Calculated properties

r²SCAN gives Zn at the Σ5 (310)[001] symmetric tilt grain boundary in fcc Cu (substituting for Cu, 2.47 solute atoms per nm²) a shortest Zn–Cu interatomic distance of 2.58 angstrom, a Bader partial charge on the Zn solute of 0.35 e and a grain boundary expansion relative to the clean boundary, measured along the boundary normal of 0.03 angstrom.